Calculated properties

Calculations on the reaction B(CH3)3(g) → B(CH3)2* + CH3* (dissociative adsorption) at two bonded surface atoms (bare Si and bare Si) on otherwise H-covered Si(110) (1.25 nm² cell) with r2SCAN+rVV10 (remark: not checked against measurements) yield a binding energy before reaction (negative if bound) of -0.33 eV and a product energy referenced to the separated reactants of -1.97 eV.
With HSE06-D3(BJ)//r2SCAN+rVV10, we obtain for the etch step (*O)3Si(OH) + HCl(g) → (*O)3SiCl + H2O(g) (HCl replacing OH) on amorphous SiO$_2$ surface with an OH density of 4.1 nm⁻² (Si site with initial Si–O bond lengths of 1.60, 1.63, 1.64 and 1.64 Å, cell area 1.45 nm²) (remark: not checked against measurements; one patch of a glass that a learned potential made; one site of one small amorphous model; the surface is metastable, as it has a lower form) an initial-state adsorption energy E$_{ads}$ (negative values indicate binding) of -0.36 eV, an E$_{rxn}$, isolated reactants to isolated products of 0.16 eV, an energy of reaction at the most favorable site found, from isolated reactants to desorbed products of 0.10 eV, a reaction energy with products still adsorbed, relative to the separated reactants of 0.09 eV and a desorption energy of the product molecule of 0.06 eV.